First-principles data

Compound; Space group; Theory; Result
Ge2Ir2U; P4/nmm; DFT-PBE; calculated band-gap energy 0.00 eV
BaIrKP2; Cmcm; DFT-PBE; formation enthalpy -0.61 eV/atom
Br6Ge2Sr; R3; optB88-vdW; "ionisation energy of a free-standing layer 6.41 eV; vacuum level offset ΔE_vac between the two sides of an isolated layer 1.46 eV; 2D magnetization M_2D of a freestanding layer 0 μB per nm²; E_exf 21.6 meV/Å^2"
Mn2NiAuSb2; I-42d; DFT (r2SCAN); formation enthalpy -0.30 eV/atom
Ca2Mg3N4; P63/mmc; DFT (r2SCAN); "density 3.04 g cm⁻³; formation energy ΔE_cp relative to the most competing phases 107 meV atom⁻¹; cohesive energy of the solid 3.98 eV/atom"
La3SiO; Pm-3m; DFT (r2SCAN); mean atomic volume 24.4 Å³ per atom
Ba2LaNbO6; C2/m; DFT (r2SCAN); "density 6.18 g cm⁻³; formation energy ΔE_cp relative to the most competing phases -17 meV atom⁻¹; cohesive energy of the solid 6.43 eV/atom"
CrPdTe2; P-3m1; DFT (r2SCAN); mean atomic volume 22.1 Å³ per atom
IrLiSn4; I4/mcm; DFT-PBE; "density 8.70 g cm⁻³; formation energy ΔE_cp relative to the most competing phases -41 meV atom⁻¹; cohesive energy of the solid 3.90 eV/atom; density of states at the Fermi energy 0.24 per eV per atom"
CuMgO2; Cmme; DFT (r2SCAN); "highest magnetic moment on any atom 0.55 Bohr magnetons; magnetisation μ_0M 0.00 T; energetic preference for ferromagnetism over the lowest-lying alternative ordering -99 meV per magnetic atom"
Dy4Ir7Sn6; Im-3m; DFT (r2SCAN); bulk modulus B 153 GPa
KSSbSe; Cc; r²SCAN+rVV10; mean atomic volume 31.2 Å³ per atom